crystal & symmetry & theory & remark & result \\
\hline
tetragonal MgZrZn6 & #123 & PET-OMat-S (machine-learned potential) & - & elastic modulus C44 51.62 GPa; Hill-averaged Poisson ratio 0.259; longitudinal acoustic velocity (polycrystalline average) 4.527 km/s; polycrystalline transverse sound velocity 2.584 km/s; elastic-constant Debye temperature T_D 334.7 K \\
cubic RhAl3 & #221 & PBEsol & - & elastic modulus C44 53.01 GPa; Hill-averaged Poisson ratio 0.341; longitudinal acoustic velocity (polycrystalline average) 6.367 km/s; polycrystalline transverse sound velocity 3.127 km/s; elastic-constant Debye temperature T_D 431.9 K \\
Ca6MgCd3Ga2 & I4mm & SevenNet-0 (machine-learned potential) & - & elastic modulus C44 15.92 GPa; Hill-averaged Poisson ratio 0.322; longitudinal acoustic velocity (polycrystalline average) 3.601 km/s; polycrystalline transverse sound velocity 1.845 km/s; elastic-constant Debye temperature T_D 203.3 K \\
rhombohedral Ga2SnI6 & #146 & SevenNet-0+D3(BJ) (machine-learned potential) & - & elastic modulus C44 4.89 GPa; Hill-averaged Poisson ratio 0.327 \\
tetragonal Ti4PtAg & #123 & EAM (force field) & doubtful: it relaxed to a cell whose proportions differ from the given one's by over 8% & elastic modulus C44 49.97 GPa; Hill-averaged Poisson ratio 0.373; longitudinal acoustic velocity (polycrystalline average) 4.335 km/s; polycrystalline transverse sound velocity 1.951 km/s; elastic-constant Debye temperature T_D 253.4 K \\
rhombohedral Na2ScO6Br & #148 & MACE-MPA-0 (machine-learned potential) & - & elastic modulus C44 48.36 GPa; Hill-averaged Poisson ratio 0.298; longitudinal acoustic velocity (polycrystalline average) 6.706 km/s; polycrystalline transverse sound velocity 3.597 km/s; elastic-constant Debye temperature T_D 528.2 K \\
hexagonal YPt2Al3 & #191 & MACE-MPA-0 (machine-learned potential) & - & elastic modulus C44 69.22 GPa; Hill-averaged Poisson ratio 0.279; longitudinal acoustic velocity (polycrystalline average) 5.167 km/s; polycrystalline transverse sound velocity 2.863 km/s; elastic-constant Debye temperature T_D 365.6 K \\
tetragonal Fr2NbSeICl4 & #107 & PET-MAD-S 1.6 (machine-learned potential) & - & elastic modulus C44 11.01 GPa; maximum zone-centre vibrational frequency of the computational cell 338.1 cm^-1; mixing enthalpy with respect to I4mm Fr2NbSeCl5 and I4mm Fr2NbSeI5 -2.581 meV atom⁻¹; Hill-averaged Poisson ratio 0.280; longitudinal acoustic velocity (polycrystalline average) 2.284 km/s; polycrystalline transverse sound velocity 1.264 km/s \\